- ligand redistribution AlF3(g) + BCl3(g) → AlClF2(g) + BCl2F(g): PW6B95-D3(BJ)//ωB97X-D3(BJ) (remark: not checked against measurements) ΔHr(T = 298 K) -38.2 kJ/mol
- 4H-silicon carbide, pair made of a fluorine atom occupying a carbon lattice site and a phosphorus atom occupying a carbon lattice site, most favourable atomic arrangement for each defect charge: DFT-HSE06 (remark: not checked against measurements) change in defect formation energy at -1.5% volumetric strain under hydrostatic deformation, charge state 0 368 meV, change in defect formation energy at +1.5% volumetric strain under hydrostatic deformation, charge state 0 -366 meV, formation energy at -2% (001) biaxial strain relative to the unstrained crystal, q = 0 290 meV, formation energy at +2% (001) biaxial strain relative to the unstrained crystal, q = 0 -374 meV, change in defect formation energy at -1% strain under uniaxial stress along [100] for charge state 0, most favorable orientation -19 meV, change in defect formation energy at +1% strain under uniaxial stress along [100] for charge state 0, most favorable orientation -181 meV
- zircon-type hafnium silicate, hydrogen atom occupying an oxygen lattice site: r2SCAN with HSE06 band edges (remark: the carriers may be the host's own; the host's gap may be too narrow; the carriers probably lie mostly on the host's atoms; this method missed its lab check) charge-state transition level (1−/1+) referenced to the VBM 5.54 eV, charge-state transition level (1−/1+) under the CBM 1.70 eV
- V_O near the a-Al2O3/a-InGa3Zn2O8 interface, z = 3.1 Å into a-Al2O3 (z = 0 at interface 2), bonding neighbors: 3 Al: DFT-r2SCAN (remark: one site in one model; a lower structure may be missing; the same calculation in HSE06 missed its lab check) disproportionation energy U_eff for 2 D^q → D^(q+1) + D^(q−1), q = +1 -0.73 eV
- bare Mo(110), ordered monolayer of the alkyne C8H6 (R-C≡CH → RCC* + ½ H2, R = phenyl), 4.09 molecules per nm², 2 per cell: rev-vdW-DF2 (remark: this kind of calculation missed its lab check; such tilts were far too large) average inclination of the tails to the substrate normal 21 degrees
- perovskite-phase BaTiO3 with Hf occupying 5 of the Ti sites in 8 formula units, one quasi-random cell, stress-free, space group Amm2, pseudocubic axes a ≤ b ≤ c, single domain at 0 K and fixed strain: DFT-PBEsol (remark: the same calculation in r2SCAN+rVV10 missed its lab check; the cell is polar, so this may be a frozen ferroelectric's response; its symmetry isn't settled) min. principal dielectric constant (static) 52.8, intermediate principal component of the diagonalized static dielectric tensor 58.7, largest eigenvalue of the static dielectric tensor 76.4
- tetragonal LiGe in #88, at the r2SCAN equilibrium geometry: LAK (remark: its Fermi surface is small, so slight doping could change this greatly) average carrier speed at the Fermi level 3.56 ×10⁵ m/s
- amorphous InGaZnO4 (cooled at 270 K/ps), In atom (bonded to 6 O; 3.59 Å from the defect) at an O vacancy holding two H (charge 0; as two H on metals; the missing O was bonded to 2 In, 1 Ga and 1 Zn; nearest metals Ga at 1.8 Å, In at 2.2 Å, In at 2.3 Å, Zn at 2.3 Å and In at 3.6 Å): DFT-r2SCAN (remark: such values missed their lab check, which had only other elements; a learned potential made the glass) C_Q(¹¹⁵In) 93 MHz, electric-field-gradient (EFG) asymmetry η 0.73